m-hafnium dioxide, (Cu_i–Y_Hf) defect complex, defect charge of -2 / r²SCAN / Bader charge of Hf (one atom 2.7 Å from the defect's centre): 2.47 e / Bader charge of Hf (one atom 2.8 Å from the defect's centre): 2.56 e / Bader charge of O (one atom 3.1 Å from the defect's centre): -1.30 e / Bader charge of O (mean over 2 atoms 3.3 Å from the defect's centre): -1.36 e / Bader charge of O (one atom 3.5 Å from the defect's centre): -1.36 e / Bader charge of O (one atom 3.6 Å from the defect's centre): -1.37 e
the gas-phase protolysis MoO2(NH2)Cl + NH3 → MoO2(NH2)2 + HCl / PBE0-D3(BJ)//ωB97X-D3(BJ) (remark: the same calculation in ωB97M-V missed its lab check on transition metals' reaction enthalpies) / reaction enthalpy at 298 K: 62.1 kJ/mol